r²SCAN+rVV10 predicts that NEt3 adsorbed on α-cristobalite SiO2(101) with 2.4 OSiMe3 and 2.4 OH per nm² (0.61 intact molecules per nm²) (remark: distant slab atoms move, so it may depend on the cell's size; one of several forms of this termination) has a deformation energy of the substrate of 0.68 eV, an E(adsorbate in adsorbed geometry) − E(relaxed free adsorbate) of 0.12 eV, an interaction energy of the deformed adsorbate and surface of -1.42 eV and a nonlocal dispersion contribution to the adsorption energy of -0.68 eV.
r²SCAN+rVV10 predicts that NF$_{3}$ bound to hydroxylated monoclinic HfO$_{2}$(-111), areal OH densities: terminal 2.3/nm², bridging 2.3/nm² (0.76 intact molecules per nm²) (remark: at best metastable, as a reacted form is lower in r2SCAN+rVV10) has a deformation energy of the substrate of 0.02 eV, an E(adsorbate in adsorbed geometry) − E(relaxed free adsorbate) of 0.02 eV, an interaction energy of the deformed adsorbate and surface of -0.54 eV, a nonlocal dispersion contribution to the adsorption energy of -0.23 eV, a ΔZPE of adsorption of 0.04 eV and a highest adsorbate harmonic frequency of 1072 1/cm.
r²SCAN+rVV10 gives CH$_{4}$ adsorbed on the clean, buckled-dimer Si(100)-p(2×2) surface (0.85 intact molecules per nm²) a deformation energy of the substrate of 0.00 eV, an E(adsorbate in adsorbed geometry) − E(relaxed free adsorbate) of 0.00 eV, an interaction energy of the deformed adsorbate and surface of -0.18 eV, a nonlocal dispersion contribution to the adsorption energy of -0.10 eV, a ΔZPE of adsorption of 0.02 eV and a highest adsorbate harmonic frequency of 3131 1/cm.
r²SCAN+rVV10 predicts that Si$_{2}$H$_{6}$ on amorphous Al$_{2}$O$_{3}$ bearing 7.2 nm⁻² F (0.90 intact molecules per nm²) (remark: one small patch, and a learned potential made the glass; the surface is metastable, as it has a lower form) has a deformation energy of the substrate of 0.11 eV, an E(adsorbate in adsorbed geometry) − E(relaxed free adsorbate) of 0.06 eV, an interaction energy of the deformed adsorbate and surface of -0.76 eV and a nonlocal dispersion contribution to the adsorption energy of -0.25 eV.